DD-PBE0 on HSE06 geometries run on wurtzite AlN (P63mc), Ga on Al's site next to interstitial H, charge 0, spin 1/2, about Cs symmetry, nucleus: Al with 4 N at 1.88 to 1.90 Å, 3.97 Å from the atom with the most spin (remark: this charge is never the stable one; the isotropic part lacks core polarization) finished: isotropic component of the aluminum-27 hyperfine interaction = 26.0 MHz, ²⁷Al anisotropic hyperfine constant b (A∥ = a + 2b) = 2.74 MHz
DD-PBE0 on HSE06 geometries run on α-Al2O3 (R-3c), complex of substitutional magnesium on the aluminum site and substitutional carbon on the oxygen site (MgAl–CO), charge 0, spin 1/2, about C1 symmetry, nucleus: Al with 5 O at 1.79 to 2.06 Å and 1 C at 2.00 Å, 2.0 Å from the atom with the most spin (remark: the isotropic part lacks core polarization) finished: isotropic component of the aluminum-27 hyperfine interaction = 15.1 MHz, ²⁷Al anisotropic hyperfine constant b (A∥ = a + 2b) = 5.63 MHz